First-principles data

| crystal | symmetry | system | theory | remark | change in unrelaxed cleavage energy per Se atom with respect to the pristine crystal [eV] | peak cohesive stress in unrelaxed cleavage, approximated by the stress at r2SCAN's peak-stress opening [GPa] | relative change in peak traction compared with the pure crystal, estimated at the r2SCAN peak opening [%] |
|---|---|---|---|---|---|---|---|
| hexagonal ruthenium metal | #194 | (0001) cleavage through a layer of substitutional Se on Ru sites, Γ_Se = 3.95 nm⁻² (1 per 4 primitive 2D cells), cell charge q = 0, cleaved between atomic planes spaced by 2.13 Å | RPBE on rescaled r2SCAN geometries | not checked against measurements | -2.31 | 25.4 | -27.3 |
| cubic metallic rhodium | #225 | (111) cleavage through a layer of substitutional Se on Rh sites, Γ_Se = 4.0 nm⁻² (1 per 4 primitive 2D cells), cell charge q = 0, cleaved between atomic planes spaced by 2.19 Å | RPBE on rescaled r2SCAN geometries | not checked against measurements; may be of another magnetic state | -1.52 | 22.3 | -25.3 |
| hexagonal aluminium nitride | #186 | (10-10) cleavage through a layer of substitutional Se on N sites, B4 structure, planar density of selenium atoms 1.62/nm², equivalent to 1 in 4 primitive cells of the plane, zero net cell charge, atomic layers 1.79 Å apart at the cleavage plane, each half ending in Al and N | r2SCAN+rVV10 on r2SCAN geometries | not checked against measurements | -4.00 | 40.5 | -10.7 |